Calculated properties

2H-SnS2 (space group P-3m1), ε_biax = -1% in the (0001) plane by PBE+D3 => conduction-band effective mass 0.37 m_e
NaScS2 (space group R-3m) by DFT (PBEsol) => Voigt–Reuss–Hill shear modulus 36.55 GPa, Young's modulus E in the Hill approximation 90.08 GPa, c11 122.2 GPa, c12 31.87 GPa, c13 29.42 GPa, c33 86.12 GPa
Si3GeO8 (space group Immm) by DFT (PBEsol) => directionally averaged hole effective mass (harmonic mean) 1.244 m_e, Voigt–Reuss–Hill shear modulus 184.4 GPa, Young's modulus E in the Hill approximation 452.3 GPa, highest phonon frequency at q = 0 for the cell used in the calculation 904.5 1/cm, mixing energy relative to GeO2 and SiO2 in the P42/mnm structure 19.23 meV per atom, Poisson's ratio (Voigt–Reuss–Hill average) 0.226
La4O4SeS (space group C2/m) by PET-OMAD-S (machine-learned potential) => volume 20.0 Å³ per atom
WMoC (space group R3m) by DFT (r2SCAN) => volume 12.4 Å³ per atom
cubic Laves phase TaBe2 by DFT (PBEsol) => volume 11.3 Å³ per atom
RuRh3 (space group Pm-3m) by DFT (r2SCAN) => electronic density of states near the Fermi level (within about 0.4 eV) 1.217 states/eV per atom, alloy formation energy referenced to the Fm-3m phases of rhodium and ruthenium 9.797 meV per atom
ZrGeC2 (space group R3m) by SCAN (remark: doubtful: it includes the strain energy of another functional's geometry) => E_form 0.18 eV atom⁻¹
TaWGe4 (space group P4/mmm) by LDA (VWN) => electronic density of states near the Fermi level (within about 0.2 eV) 0.294 states/eV per atom
Hf2Si (space group I4/mcm) by DFT (PBEsol) => ρ 11.73 g/cm3, ⟨dNN⟩ 2.706 angstrom, unit-cell parameter a 6.507 angstrom, c-axis lattice parameter 5.150 angstrom, average nearest-neighbor distance at the 15-coordinate Hf site 3.146 angstrom; vs experiment: density 11.7 g/cm³ (tetragonal, calculated from lattice constants), a = 6.48, c = 5.21 Å (tetragonal)
WRuN (space group P4/nmm), in the TaRuN lattice by DFT (PBEsol) => ⟨dNN⟩ 2.142 angstrom, average nearest-neighbor distance at the 5-coordinate W site 2.167 angstrom
HfMoCP (space group P3m1) by DFT (PBEsol) => direction-averaged ρλ 17.91 10⁻¹⁶ Ω m², (ρλ)_ab 12.70 10⁻¹⁶ Ω m², out-of-plane (c-axis) ρλ product 99.32 10⁻¹⁶ Ω m², Poisson's ratio (Voigt–Reuss–Hill average) 0.263, polycrystalline longitudinal sound velocity 6.282 km s⁻¹, polycrystalline transverse sound velocity 3.563 km s⁻¹